DFT results

crystal & space group & system & theory & result \\
\hline
orthorhombic IrMoPtW & Pmm2 & uniaxial strain ε = -2% along [001] & LDA (VWN) & density of states within about 0.2 eV of the Fermi level 0.522 states/eV per atom; mean Fermi velocity 5.221 10⁵ m/s \\
ScAlO3 & I4/mcm & - & DFT (PBE) & electron effective mass 1.26 electron masses \\